We ran DFT-r2SCAN on Pd2Pt8Cu (C2/m) and found that its mean atoms-in-molecules (AIM) charge on Pd is 0.13 e, its mean atoms-in-molecules (AIM) charge on Pt is -0.09 e and its mean atoms-in-molecules (AIM) charge on Cu is 0.47 e.
When Sr2Pd4GaSb3 (P-4m2) is calculated with DFT-r2SCAN, the mean atoms-in-molecules (AIM) charge on Sr is 1.43 e, the mean atoms-in-molecules (AIM) charge on Pd is -0.71 e, the mean atoms-in-molecules (AIM) charge on Ga is 0.23 e and the mean atoms-in-molecules (AIM) charge on Sb is -0.08 e.
When Cs3K2CuSb2 (R-3m) is calculated with r2SCAN+rVV10, the mean atoms-in-molecules (AIM) charge on Cs is 0.66 e, the mean atoms-in-molecules (AIM) charge on K is 0.73 e, the mean atoms-in-molecules (AIM) charge on Cu is -0.31 e and the mean atoms-in-molecules (AIM) charge on Sb is -1.56 e.
When Y5Sn (Cmmm) is calculated with DFT-r2SCAN, the mean atoms-in-molecules (AIM) charge on Y is 0.55 e and the mean atoms-in-molecules (AIM) charge on Sn is -2.28 e.
We ran DFT-r2SCAN on Sr8Ga2Al (C2/m) and found that its mean atoms-in-molecules (AIM) charge on Sr is 1.08 e, its mean atoms-in-molecules (AIM) charge on Ga is -2.84 e and its mean atoms-in-molecules (AIM) charge on Al is -2.97 e.
When YGaSi (P63/mmc) is calculated with DFT-r2SCAN, the mean atoms-in-molecules (AIM) charge on Y is 1.58 e, the mean atoms-in-molecules (AIM) charge on Ga is -0.63 e and the mean atoms-in-molecules (AIM) charge on Si is -0.95 e.
When CoRh6Pt2 (C2/m) is calculated with DFT-r2SCAN, the mean atoms-in-molecules (AIM) charge on Co is 0.61 e, the mean atoms-in-molecules (AIM) charge on Rh is 0.03 e and the mean atoms-in-molecules (AIM) charge on Pt is -0.38 e.
We ran DFT-r2SCAN on RbK2H3 (Immm) and found that its mean atoms-in-molecules (AIM) charge on Rb is 0.77 e, its mean atoms-in-molecules (AIM) charge on K is 0.79 e and its mean atoms-in-molecules (AIM) charge on H is -0.78 e.
When NaNbOBr4 (C2) is calculated with r2SCAN+rVV10, the mean atoms-in-molecules (AIM) charge on Na is 0.90 e, the mean atoms-in-molecules (AIM) charge on Nb is 2.44 e, the mean atoms-in-molecules (AIM) charge on O is -1.07 e and the mean atoms-in-molecules (AIM) charge on Br is -0.57 e.
When Ag2HgGeO4 (Fmm2) is calculated with DFT-r2SCAN, the mean atoms-in-molecules (AIM) charge on Ag is 0.64 e, the mean atoms-in-molecules (AIM) charge on Hg is 1.01 e, the mean atoms-in-molecules (AIM) charge on Ge is 2.41 e and the mean atoms-in-molecules (AIM) charge on O is -1.17 e.
We ran DFT-r2SCAN on Y5O4(SeO3)2Br3 (C2/m) and found that its mean atoms-in-molecules (AIM) charge on Y is 2.25 e, its mean atoms-in-molecules (AIM) charge on Se is 2.11 e, its mean atoms-in-molecules (AIM) charge on Br is -0.74 e and its mean atoms-in-molecules (AIM) charge on O is -1.32 e.
When AgSbCl6 (P42/m) is calculated with r2SCAN+rVV10, the mean atoms-in-molecules (AIM) charge on Ag is 0.66 e, the mean atoms-in-molecules (AIM) charge on Sb is 2.34 e and the mean atoms-in-molecules (AIM) charge on Cl is -0.50 e.
When Ag12GaAl6 (R-3) is calculated with DFT-r2SCAN, the mean atoms-in-molecules (AIM) charge on Ag is -0.44 e, the mean atoms-in-molecules (AIM) charge on Ga is 0.24 e and the mean atoms-in-molecules (AIM) charge on Al is 0.84 e.
We ran r2SCAN+rVV10 on BaMgSb2 (P4/nmm) and found that its mean atoms-in-molecules (AIM) charge on Ba is 1.30 e, its mean atoms-in-molecules (AIM) charge on Mg is 1.54 e and its mean atoms-in-molecules (AIM) charge on Sb is -1.42 e.
When Al2Ti7O15 (P-1) is calculated with r2SCAN+U, the mean atoms-in-molecules (AIM) charge on Al is 2.57 e, the mean atoms-in-molecules (AIM) charge on Ti is 2.22 e and the mean atoms-in-molecules (AIM) charge on O is -1.38 e.
We ran DFT-r2SCAN on Ca4RhP (P4/mmm) and found that its mean atoms-in-molecules (AIM) charge on Ca is 1.27 e, its mean atoms-in-molecules (AIM) charge on Rh is -2.84 e and its mean atoms-in-molecules (AIM) charge on P is -2.25 e.
When PbEu3I8 (P3m1) is calculated with r2SCAN+rVV10, the mean atoms-in-molecules (AIM) charge on Pb is 1.01 e, the mean atoms-in-molecules (AIM) charge on Eu is 1.46 e and the mean atoms-in-molecules (AIM) charge on I is -0.67 e.
We ran DFT-r2SCAN on Li2GeTeO6 (R3) and found that its mean atoms-in-molecules (AIM) charge on Li is 0.92 e, its mean atoms-in-molecules (AIM) charge on Ge is 2.52 e, its mean atoms-in-molecules (AIM) charge on Te is 3.41 e and its mean atoms-in-molecules (AIM) charge on O is -1.29 e.
We ran DFT-r2SCAN on Ca4Au5Si3 (Cm) and found that its mean atoms-in-molecules (AIM) charge on Ca is 1.42 e, its mean atoms-in-molecules (AIM) charge on Au is -1.09 e and its mean atoms-in-molecules (AIM) charge on Si is -0.09 e.
We ran r2SCAN+rVV10 on SrCuBiSb (P4/nmm) and found that its mean atoms-in-molecules (AIM) charge on Sr is 1.38 e, its mean atoms-in-molecules (AIM) charge on Cu is -0.11 e, its mean atoms-in-molecules (AIM) charge on Bi is -0.49 e and its mean atoms-in-molecules (AIM) charge on Sb is -0.78 e.
We ran DFT-r2SCAN on CaAg2GeF8 (P2/m) and found that its mean atoms-in-molecules (AIM) charge on Ag is 0.81 e, its mean atoms-in-molecules (AIM) charge on Ca is 1.71 e, its mean atoms-in-molecules (AIM) charge on Ge is 2.79 e and its mean atoms-in-molecules (AIM) charge on F is -0.76 e.
We ran DFT-r2SCAN on KBiMgF6 (P-31c) and found that its mean atoms-in-molecules (AIM) charge on K is 0.91 e, its mean atoms-in-molecules (AIM) charge on Bi is 2.24 e, its mean atoms-in-molecules (AIM) charge on Mg is 1.79 e and its mean atoms-in-molecules (AIM) charge on F is -0.82 e.
When La2ScZn3Ga4 (P-4m2) is calculated with DFT-r2SCAN, the mean atoms-in-molecules (AIM) charge on La is 1.45 e, the mean atoms-in-molecules (AIM) charge on Sc is 1.42 e, the mean atoms-in-molecules (AIM) charge on Zn is -0.39 e and the mean atoms-in-molecules (AIM) charge on Ga is -0.79 e.
When IrPSe (Pbca) is calculated with DFT-r2SCAN, the mean atoms-in-molecules (AIM) charge on Ir is 0.02 e, the mean atoms-in-molecules (AIM) charge on P is 0.23 e and the mean atoms-in-molecules (AIM) charge on Se is -0.26 e.